At the HSE06 on r2SCAN geometries level, an O atom (neighbours Ga at 1.92 Å (which has 4 O), In at 2.14 Å (4 O), In at 2.17 Å (6 O); 1.97 Å from the defect) at an O vacancy with one H 3.7 Å away (charge 0; as H on metal; the missing O was bonded to 1 In and 2 Ga; the metals nearest to the vacant site are In at 1.7 Å, Ga at 1.8 Å, In at 2.7 Å, Ga at 2.8 Å and Ga at 3.2 Å) in amorphous In-Ga-Zn oxide (In:Ga:Zn = 1:2:1) (remark: not checked against measurements; a learned potential made the glass; it may ionize in a larger cell; this form is never the stable one in HSE06) shows a ¹⁷O Fermi contact term of -71.0 MHz, a ¹⁷O hyperfine coupling A_xx (smallest-magnitude principal value) of -54.0 MHz, an intermediate-magnitude principal value of the ¹⁷O hyperfine tensor of -55.0 MHz and a principal ¹⁷O HFCC (largest in magnitude) of -103 MHz.
According to LAK on r2SCAN geometries, an O atom (neighbours Ga at 1.86 Å (which has 4 O), Zn at 2.08 Å (4 O), In at 2.22 Å (4 O), In at 2.31 Å (6 O); 4.06 Å from the defect) at an O vacancy holding one H (charge 0; as H on metal; the missing O was bonded to 1 In and 3 Zn; nearest metals Zn at 1.8 Å, Zn at 2.3 Å, Zn at 2.3 Å, In at 3.1 Å and Zn at 3.6 Å) in amorphous mixed oxide of indium, gallium and zinc in the atomic proportions 2:1:2 (remark: not checked against measurements; a learned potential made the glass; this form is never the stable one in HSE06) has a ¹⁷O Fermi contact term of -39.9 MHz, a ¹⁷O hyperfine coupling A_xx (smallest-magnitude principal value) of -29.9 MHz, an intermediate-magnitude principal value of the ¹⁷O hyperfine tensor of -30.1 MHz and a principal ¹⁷O HFCC (largest in magnitude) of -59.7 MHz.
At the DFT (r2SCAN) level, an O atom (neighbours In at 2.05 Å (which has 3 O), In at 2.06 Å (5 O), In at 2.09 Å (4 O); 4.13 Å from the defect) at an O vacancy (charge +1; the missing O was bonded to 2 In and 1 Zn; nearest metals In at 2.1 Å, Zn at 2.4 Å, Zn at 2.8 Å, Zn at 3.7 Å and Ga at 4.0 Å) in underdense amorphous InGaZnO4 of density 4.75 g/cm³ (remark: not checked against measurements; a learned potential made the glass; this form is never the stable one in HSE06) shows a ¹⁷O Fermi contact term of -51.6 MHz, a ¹⁷O hyperfine coupling A_xx (smallest-magnitude principal value) of -39.6 MHz, an intermediate-magnitude principal value of the ¹⁷O hyperfine tensor of -40.1 MHz and a principal ¹⁷O HFCC (largest in magnitude) of -75.1 MHz.
According to HSE06 on r2SCAN geometries, an O atom (neighbours Zn at 1.91 Å (which has 4 O), Zn at 2.06 Å (4 O), Zn at 2.07 Å (4 O), In at 2.14 Å (2 O); 3.1 Å from the defect) at an O vacancy holding one H (charge 0; as H on metal; the missing O was bonded to 2 In and 2 Zn; nearest metals In at 1.6 Å, In at 2.1 Å, Zn at 2.3 Å, Zn at 3.1 Å and Zn at 3.5 Å) in amorphous mixed oxide of indium, gallium and zinc in the atomic proportions 5:1:6 (remark: not checked against measurements; a learned potential made the glass; it may ionize in a larger cell; this form is never the stable one in HSE06) has a ¹⁷O Fermi contact term of -50.4 MHz, a ¹⁷O hyperfine coupling A_xx (smallest-magnitude principal value) of -39.3 MHz, an intermediate-magnitude principal value of the ¹⁷O hyperfine tensor of -39.5 MHz and a principal ¹⁷O HFCC (largest in magnitude) of -72.4 MHz.
According to LAK on r2SCAN geometries, an O atom (neighbours Ga at 1.84 Å (which has 3 O), In at 2.17 Å (6 O), In at 2.19 Å (6 O), Zn at 2.49 Å (5 O); 2.72 Å from the defect) at an O vacancy holding one H (charge 0; as H on metal; the missing O was bonded to 1 In, 1 Ga and 2 Zn; nearest metals Zn at 1.8 Å, Ga at 1.9 Å, Zn at 2.1 Å, In at 2.6 Å and Zn at 3.3 Å) in amorphous mixed oxide of indium, gallium and zinc in the atomic proportions 4:2:3 (remark: not checked against measurements; a learned potential made the glass; it may ionize in a larger cell; this form is never the stable one in HSE06) has a ¹⁷O Fermi contact term of -74.1 MHz, a ¹⁷O hyperfine coupling A_xx (smallest-magnitude principal value) of -66.1 MHz, an intermediate-magnitude principal value of the ¹⁷O hyperfine tensor of -66.5 MHz and a principal ¹⁷O HFCC (largest in magnitude) of -89.9 MHz.
According to LAK on r2SCAN geometries, an O atom (neighbours Ga at 1.83 Å (which has 4 O), Ga at 1.91 Å (5 O), Ga at 2.05 Å (5 O); 2.73 Å from the defect) at an O vacancy holding one H (charge 0; as H on metal; the missing O was bonded to 4 Ga; nearest metals Ga at 1.7 Å, Ga at 2.2 Å, Ga at 2.2 Å, Ga at 2.3 Å and Ga at 3.4 Å) in a-Ga2O3 (remark: not checked against measurements; a learned potential made the glass; this form is never the stable one in HSE06) has a ¹⁷O Fermi contact term of -103 MHz, a ¹⁷O hyperfine coupling A_xx (smallest-magnitude principal value) of -94.0 MHz, an intermediate-magnitude principal value of the ¹⁷O hyperfine tensor of -94.0 MHz and a principal ¹⁷O HFCC (largest in magnitude) of -121 MHz.
According to HSE06 on r2SCAN geometries, an O atom (neighbours Ga at 1.83 Å (which has 3 O), In at 2.10 Å (6 O), In at 2.45 Å (6 O); 2.99 Å from the defect) at an O vacancy (charge +1; the missing O was bonded to 1 In and 2 Ga; nearest metals Ga at 1.6 Å, In at 2.1 Å, Ga at 2.8 Å, In at 3.4 Å and Ga at 3.5 Å) in amorphous ternary oxide containing indium and gallium in a mole ratio of 1 to 1 (remark: not checked against measurements; a learned potential made the glass) has a ¹⁷O Fermi contact term of -30.2 MHz, a ¹⁷O hyperfine coupling A_xx (smallest-magnitude principal value) of -14.2 MHz, an intermediate-magnitude principal value of the ¹⁷O hyperfine tensor of -15.1 MHz and a principal ¹⁷O HFCC (largest in magnitude) of -61.4 MHz.
At the HSE06 on r2SCAN geometries level, an O atom (neighbours Ga at 1.85 Å (which has 4 O), Ga at 1.98 Å (4 O), In at 2.13 Å (6 O); 3.9 Å from the defect) at an O vacancy holding one H (charge 0; as H on metal; the missing O was bonded to 4 Ga; nearest metals Ga at 1.7 Å, Ga at 2.0 Å, Ga at 2.1 Å, Ga at 2.1 Å and Ga at 3.3 Å) in amorphous ternary oxide containing indium and gallium in a mole ratio of 1 to 2 (remark: not checked against measurements; a learned potential made the glass; this form is never the stable one in HSE06) shows a ¹⁷O Fermi contact term of -67.7 MHz, a ¹⁷O hyperfine coupling A_xx (smallest-magnitude principal value) of -55.9 MHz, an intermediate-magnitude principal value of the ¹⁷O hyperfine tensor of -56.1 MHz and a principal ¹⁷O HFCC (largest in magnitude) of -91.1 MHz.
According to HSE06 on r2SCAN geometries, an O atom (neighbours Ga at 1.93 Å (which has 4 O), In at 2.10 Å (4 O), In at 2.26 Å (5 O), In at 2.29 Å (4 O); 5.27 Å from the defect) at an O vacancy holding one H (charge 0; as H on metal; the missing O was bonded to 2 In and 1 Ga; nearest metals Ga at 2.1 Å, In at 2.4 Å, In at 2.8 Å, In at 3.2 Å and In at 3.5 Å) in amorphous mixed oxide of indium, gallium and zinc in the atomic proportions 10:1:1 (remark: not checked against measurements; a learned potential made the glass; it may ionize in a larger cell; this form is never the stable one in HSE06) has a ¹⁷O Fermi contact term of -107 MHz, a ¹⁷O hyperfine coupling A_xx (smallest-magnitude principal value) of -96.0 MHz, an intermediate-magnitude principal value of the ¹⁷O hyperfine tensor of -96.0 MHz and a principal ¹⁷O HFCC (largest in magnitude) of -128 MHz.
According to DFT (r2SCAN), an O atom (neighbours Ga at 1.83 Å (which has 4 O), Zn at 1.99 Å (4 O), In at 2.08 Å (3 O); 3.24 Å from the defect) at an O vacancy holding one H (charge 0; as H on metal; the missing O was bonded to 1 Ga and 2 Zn; nearest metals Ga at 1.9 Å, Zn at 2.0 Å, Zn at 2.3 Å, In at 2.8 Å and Zn at 3.5 Å) in amorphous mixed oxide of indium, gallium and zinc in the atomic proportions 1:1:4 (remark: not checked against measurements; a learned potential made the glass; it may ionize in a larger cell; this form is never the stable one in HSE06) has a ¹⁷O Fermi contact term of -70.2 MHz, a ¹⁷O hyperfine coupling A_xx (smallest-magnitude principal value) of -58.0 MHz, an intermediate-magnitude principal value of the ¹⁷O hyperfine tensor of -58.2 MHz and a principal ¹⁷O HFCC (largest in magnitude) of -94.2 MHz.
According to HSE06 on r2SCAN geometries, an O atom (neighbours Ga at 1.98 Å (which has 6 O), Ga at 1.99 Å (4 O), In at 2.12 Å (4 O), In at 2.20 Å (5 O); 2.56 Å from the defect) at an O vacancy holding one H (charge 0; as H on metal; the missing O was bonded to 1 In and 2 Ga; nearest metals Ga at 1.7 Å, Ga at 2.1 Å, In at 3.0 Å, Ga at 3.2 Å and Ga at 3.3 Å) in amorphous mixed oxide of indium, gallium and zinc in the atomic proportions 1:4:1 (remark: not checked against measurements; a learned potential made the glass; it may ionize in a larger cell; this form is never the stable one in HSE06) has a ¹⁷O Fermi contact term of -107 MHz, a ¹⁷O hyperfine coupling A_xx (smallest-magnitude principal value) of -93.0 MHz, an intermediate-magnitude principal value of the ¹⁷O hyperfine tensor of -94.0 MHz and a principal ¹⁷O HFCC (largest in magnitude) of -135 MHz.
At the HSE06 on r2SCAN geometries level, an O atom (neighbours Zn at 2.00 Å (which has 4 O), In at 2.07 Å (4 O), In at 2.28 Å (6 O), In at 2.37 Å (5 O); 3.18 Å from the defect) at an O vacancy with one H 2.9 Å away (charge 0; as H on metal; the missing O was bonded to 3 In; the metals nearest to the vacant site are In at 2.1 Å, In at 2.5 Å, In at 2.6 Å, Ga at 2.7 Å and Ga at 3.1 Å) in amorphous mixed oxide of indium, gallium and zinc in the atomic proportions 2:1:3 (remark: not checked against measurements; a learned potential made the glass; the structure isn't a minimum in HSE06; it may ionize in a larger cell; this form is never the stable one in HSE06) shows a ¹⁷O Fermi contact term of -78.6 MHz, a ¹⁷O hyperfine coupling A_xx (smallest-magnitude principal value) of -69.5 MHz, an intermediate-magnitude principal value of the ¹⁷O hyperfine tensor of -69.7 MHz and a principal ¹⁷O HFCC (largest in magnitude) of -96.4 MHz.
According to DFT (r2SCAN), an O atom (neighbours Ga at 1.85 Å (which has 4 O), Ga at 1.90 Å (4 O), Ga at 1.93 Å (3 O); 3.18 Å from the defect) at an O vacancy holding one H (charge 0; as H on metal; the missing O was bonded to 1 Ga and 3 Zn; nearest metals Zn at 1.8 Å, Zn at 1.9 Å, Ga at 1.9 Å, Ga at 2.9 Å and Zn at 3.0 Å) in amorphous Ga-Zn oxide (Ga:Zn = 1:1) (remark: not checked against measurements; a learned potential made the glass; it may ionize in a larger cell; this form is never the stable one in HSE06) has a ¹⁷O Fermi contact term of -115 MHz, a ¹⁷O hyperfine coupling A_xx (smallest-magnitude principal value) of -107 MHz, an intermediate-magnitude principal value of the ¹⁷O hyperfine tensor of -107 MHz and a principal ¹⁷O HFCC (largest in magnitude) of -130 MHz.
At the HSE06 on r2SCAN geometries level, an O atom (neighbours Zn at 2.02 Å (which has 4 O), Zn at 2.05 Å (4 O), Zn at 2.07 Å (5 O), In at 2.11 Å (5 O); 2.41 Å from the defect) at an O vacancy with one H 4.0 Å away (charge 0; as H on metal; the missing O was bonded to 2 In and 2 Zn; the metals nearest to the vacant site are Ga at 1.8 Å, In at 2.0 Å, Zn at 2.1 Å, Zn at 2.8 Å and Zn at 3.3 Å) in amorphous mixed oxide of indium, gallium and zinc in the atomic proportions 1:1:2 (remark: not checked against measurements; a learned potential made the glass; this form is never the stable one in HSE06) shows a ¹⁷O Fermi contact term of -24.8 MHz, a ¹⁷O hyperfine coupling A_xx (smallest-magnitude principal value) of -15.6 MHz, an intermediate-magnitude principal value of the ¹⁷O hyperfine tensor of -15.9 MHz and a principal ¹⁷O HFCC (largest in magnitude) of -42.9 MHz.
According to HSE06 on r2SCAN geometries, an O atom (neighbours Ga at 1.96 Å (which has 4 O), Ga at 1.98 Å (5 O), Ga at 2.07 Å (6 O), In at 2.28 Å (5 O); 2.75 Å from the defect) at an O vacancy holding one H (charge 0; as H on metal; the missing O was bonded to 3 Ga; nearest metals Ga at 1.8 Å, Ga at 2.1 Å, Ga at 2.1 Å, In at 3.2 Å and Ga at 3.4 Å) in amorphous ternary oxide containing indium and gallium in a mole ratio of 1 to 5 (remark: not checked against measurements; a learned potential made the glass; it may ionize in a larger cell; this form is never the stable one in HSE06) has a ¹⁷O Fermi contact term of -54.6 MHz, a ¹⁷O hyperfine coupling A_xx (smallest-magnitude principal value) of -47.5 MHz, an intermediate-magnitude principal value of the ¹⁷O hyperfine tensor of -47.7 MHz and a principal ¹⁷O HFCC (largest in magnitude) of -68.6 MHz.
According to HSE06 on r2SCAN geometries, an O atom (neighbours Ga at 1.91 Å (which has 4 O), Zn at 1.99 Å (4 O), Zn at 2.06 Å (4 O), In at 2.27 Å (5 O); 2.94 Å from the defect) at an O vacancy with one H 2.0 Å away (charge 0; as H on metal; the missing O was bonded to 2 In and 2 Zn; the metals nearest to the vacant site are In at 2.1 Å, In at 2.2 Å, Zn at 2.2 Å, Zn at 2.4 Å and Zn at 3.4 Å) in amorphous In-Ga-Zn oxide (In:Ga:Zn = 2:1:1) (remark: not checked against measurements; a learned potential made the glass; it may ionize in a larger cell; this form is never the stable one in HSE06) has a ¹⁷O Fermi contact term of -80.5 MHz, a ¹⁷O hyperfine coupling A_xx (smallest-magnitude principal value) of -71.4 MHz, an intermediate-magnitude principal value of the ¹⁷O hyperfine tensor of -71.8 MHz and a principal ¹⁷O HFCC (largest in magnitude) of -98.2 MHz.
According to LAK on r2SCAN geometries, an O atom (neighbours Ga at 1.90 Å (which has 3 O), Ga at 1.93 Å (5 O), Zn at 2.12 Å (4 O), Ga at 2.14 Å (5 O); 3.04 Å from the defect) at an O vacancy holding one H (charge 0; as H on metal; the missing O was bonded to 2 Ga and 2 Zn; nearest metals Ga at 1.8 Å, Ga at 2.0 Å, Zn at 2.1 Å, Zn at 2.7 Å and Zn at 2.8 Å) in amorphous Ga-Zn oxide (Ga:Zn = 2:1) (remark: not checked against measurements; a learned potential made the glass; this form is never the stable one in HSE06) has a ¹⁷O Fermi contact term of -85.0 MHz, a ¹⁷O hyperfine coupling A_xx (smallest-magnitude principal value) of -72.0 MHz, an intermediate-magnitude principal value of the ¹⁷O hyperfine tensor of -72.0 MHz and a principal ¹⁷O HFCC (largest in magnitude) of -110 MHz.
According to LAK on r2SCAN geometries, an O atom (neighbours In at 2.13 Å (which has 5 O), In at 2.13 Å (6 O), In at 2.17 Å (4 O), Zn at 2.21 Å (5 O); 2.9 Å from the defect) at an O vacancy with one H 2.3 Å away (charge 0; as H on metal; the missing O was bonded to 3 In; the metals nearest to the vacant site are In at 1.9 Å, In at 2.1 Å, In at 2.2 Å, In at 2.9 Å and In at 3.3 Å) in amorphous In-Zn oxide (In:Zn = 5:1) (remark: not checked against measurements; a learned potential made the glass; it may ionize in a larger cell; this form is never the stable one in HSE06) has a ¹⁷O Fermi contact term of -43.0 MHz, a ¹⁷O hyperfine coupling A_xx (smallest-magnitude principal value) of -34.3 MHz, an intermediate-magnitude principal value of the ¹⁷O hyperfine tensor of -34.6 MHz and a principal ¹⁷O HFCC (largest in magnitude) of -60.0 MHz.
At the LAK on r2SCAN geometries level, an O atom (neighbours In at 2.08 Å (which has 4 O), In at 2.21 Å (5 O), In at 2.32 Å (6 O), In at 2.34 Å (4 O); 3.19 Å from the defect) at an O vacancy holding one H (charge 0; as H on metal; the missing O was bonded to 1 In and 3 Zn; nearest metals Zn at 2.0 Å, Zn at 2.0 Å, In at 2.2 Å, Zn at 2.8 Å and In at 3.0 Å) in amorphous mixed oxide of indium, gallium and zinc in the atomic proportions 3:1:1 (remark: not checked against measurements; a learned potential made the glass; it may ionize in a larger cell; this form is never the stable one in HSE06) shows a ¹⁷O Fermi contact term of -126 MHz, a ¹⁷O hyperfine coupling A_xx (smallest-magnitude principal value) of -108 MHz, an intermediate-magnitude principal value of the ¹⁷O hyperfine tensor of -108 MHz and a principal ¹⁷O HFCC (largest in magnitude) of -164 MHz.